First-principles data

According to r2SCAN+U, Cu3Nb2O8 (P-1) has a density of 5.59 g/cm³ and an energy above competing phases of 16 meV/atom.
At the r2SCAN level, Hf$_{5}$C$_{4}$N (Immm, orthorhombic) shows a surface energy of the lowest termination of the easiest face of 1.80 J/m² and a work function of the lowest termination of the easiest face of 3.41 eV.
At the r2SCAN level, an inverse perovskite Nd$_{3}$InN(110) slab shows a work function of 2.32 eV.
At the r2SCAN level, the (011) surface of PbSi7N10 (Pc) (remark: may be polar) shows a surface energy of 2.20 J/m2.
According to r2SCAN+rVV10, Sc$_{3}$Bi$_{2}$Se (Fddd, orthorhombic) has a density of 7.15 g/cm³, an energy above competing phases of 40 meV/atom, a cohesive energy of 4.56 eV/atom and a states at Fermi level of 0.43 per eV per atom.
According to r2SCAN, the (201) surface of NdPd2Ge (Pnma) (remark: on (201)) has a barrier to splitting gaseous H2S in r2SCAN of 0.00 eV.
According to r2SCAN, MgSnAsP (I2$_{1}$2$_{1}$2$_{1}$, orthorhombic) has a volume of 26.2 Å³/atom.
According to r2SCAN, a MgHf$_{4}$N$_{5}$(001) slab (I4/m, tetragonal) (remark: on (001), O next to Hf, H to N) has an energy of H2O's fragments side by side in r2SCAN of -0.98 eV.
At the r2SCAN level, CuScTi$_{9}$N$_{9}$ (P-1, triclinic) shows a formation energy of -1.65 eV/atom.
At the r2SCAN, against HSE06's band edges level, a cobalt-on-scandium substitution in Sc$_{2}$S$_{3}$ (scandium(III) sulfide) (Fddd, orthorhombic) shows a defect's donor level, below the conduction-band bottom of 1.91 eV, a defect's acceptor level, above the valence-band top of 1.18 eV and a defect's deepest level, from the nearer band edge of 0.82 eV.
According to r2SCAN+rVV10, a β-NaFeO2-type magnesium silicon nitride(210) slab has a surface energy of 2.44 J/m2.
At the r2SCAN level, Mg$_{7}$Zn$_{56}$GeO$_{64}$ (Cm, monoclinic) shows a density of 5.39 g/cm³, an energy above competing phases of 22 meV/atom, a cohesive energy of 3.95 eV/atom and a states at Fermi level of 0.02 per eV per atom.
According to r2SCAN, RbDyO$_{2}$ (R-3m, rhombohedral) has an elongation of the equilibrium shape of 1, a flatness of the equilibrium shape of 1.11, a share of the equilibrium shape on its main form of face of 82 %, a mean surface energy of the equilibrium shape of 0.59 J/m², a formation energy of a 5 nm particle of -2.885 eV per atom and a sphericity of the equilibrium shape of 0.846.
According to HSE06, CaSiF6 (No. 148) has a volume of 15.2 Å³/atom.
At the derived from a search for surface states (r2SCAN) level, MgZn$_{2}$S$_{3}$ (Cmc2$_{1}$, orthorhombic) (remark: may differ on a face or cut of like energy) shows a share of the crystal's semilocal gap that the face keeps of 100 %.
At the a search for surface states (r2SCAN) level, zinc-blende GeSi (F-43m, cubic) shows a theoretical reach of empty surface states into the gap of 0.64 eV, a theoretical reach of filled surface states into the gap of 0.00 eV and a theoretical part of the gap that surface states fill of 0.64 eV.
At the r2SCAN level, LaAu$_{3}$ (P6$_{3}$/mmc, hexagonal) shows a shear modulus of 24 GPa and a Young's modulus of 65 GPa.
According to DD-RSH-CAM, LiInSe$_{2}$ (lithium indium diselenide) (Pna2$_{1}$, orthorhombic) (atoms: as cut) has a theoretical band gap by DD-RSH-CAM of 3.30 eV. Measurements on LiInSe2 (Pna21) find a band gap of 2.86 eV (orthorhombic, direct).
At the r2SCAN+rVV10 level, HfZr$_{3}$O$_{8}$ (P-1, triclinic) shows a density of 6.91 g/cm³, an energy above competing phases of 0 meV/atom and a cohesive energy of 7.77 eV/atom.
According to r2SCAN, CsCl-type MnRh (remark: the magnetic order is undecided) has a largest atomic moment of 3.90 μB, a magnetisation of 0.00 T, a size of the spin polarisation at Fermi level of 0.00 % and a lead of parallel spins over the best other order of -1 meV per magnetic atom. Experiment gives MnRh (tetragonal CuAu (L1_0) type, P4/mmm) an ordered moment of 2.3 μB (for Mn, 77 K, neutron diffraction).
According to r2SCAN, a Ca$_{8}$Ti$_{7}$SiO$_{24}$(211) slab (I4/m, tetragonal) has a surface energy of 1.21 J/m2.
At the r2SCAN level, SrNb$_{4}$O$_{6}$ (P4/mmm, tetragonal) shows a shear modulus of 114 GPa and a Young's modulus of 289 GPa.
At the r2SCANh level, CdZn$_{15}$Nb$_{8}$N$_{24}$ (P1, triclinic) shows a theoretical band gap of 3.05 eV.
According to r2SCAN+rVV10, CuHg$_{8}$As$_{8}$P$_{7}$ (Cm, monoclinic) has a magnetic moment of 0.00 μB/atom.